zircon (ZrSiO4), Co_{i} defect; hybrid DFT (HSE06) (remark: a lower state may be missing; this method missed its lab check on levels); FWHM at 300 K of the luminescence from electron capture by a centre of charge +2 0.68 eV
Hf1 O4 Zr1 [#4], Pt_{Zr} defect, atomically ordered alloy; hybrid DFT (HSE06) (remark: a charge may not be stable); free-to-bound emission linewidth at 300 K (hole capture in charge state -1) 0.77 eV
Al8 As7 Sb1 [#216], Sn_{Sb} defect, atomically ordered alloy; hybrid DFT (HSE06) (remark: a lower state may be missing; not checked against measurements); FWHM at 300 K of the luminescence from electron capture by a centre of charge 0 0.32 eV
Al3 As4 In1 [#215], Pb_{Al} defect, atomically ordered alloy; hybrid DFT (HSE06) (remark: this method missed its lab check on levels); free-to-bound emission linewidth at 300 K (hole capture in charge state 0) 0.26 eV
ferroelectric LiNbO3, Ir_{Li} defect; DD-RSH-CAM; FWHM at 300 K of the luminescence from electron capture by a centre of charge +3 0.69 eV
Mg1 O2 Zn1 [#26], Cd_{Mg} defect, atomically ordered alloy; DD-RSH-CAM; FWHM at 300 K of the luminescence from electron capture by a centre of charge +1 0.67 eV
S3 Se1 Zn4 [#215], Zr_{Zn} defect, atomically ordered alloy; hybrid DFT (HSE06); free-to-bound emission linewidth at 300 K (hole capture in charge state +1) 0.36 eV
cubic CeO2, Ni_{Ce} defect; DD-RSH-CAM (remark: this method missed its lab check on levels); FWHM at 300 K of the luminescence from electron capture by a centre of charge +1 0.88 eV
Cd1 Te1, Ta_{Cd} defect; DD-RSH-CAM; FWHM at 300 K of the luminescence from electron capture by a centre of charge +2 0.25 eV
CuAu-ordered GaAlAs2, Mn_{i} defect, atomically ordered alloy; DD-RSH-CAM (remark: a lower state may be missing; a less sure level; this method missed its lab check on levels); free-to-bound emission linewidth at 300 K (hole capture in charge state +1) 0.42 eV
tetragonal PbTiO3 [P4mm], interstitial Mn; hybrid DFT (HSE06) (remark: a lower state may be missing; this method missed its lab check on levels); free-to-bound emission linewidth at 300 K (hole capture in charge state +2) 0.45 eV
cubic La2O3 [Ia-3], W on La's site, on the 24d site with 6 O neighbours at a mean 2.45 Å; hybrid DFT (HSE06) (remark: a charge may not be stable); free-to-bound emission linewidth at 300 K (hole capture in charge state +2) 0.72 eV
Al7 N8 Sc1 [#8], Bi_{Sc} defect, atomically ordered alloy; hybrid DFT (HSE06); free-to-bound emission linewidth at 300 K (hole capture in charge state 0) 0.62 eV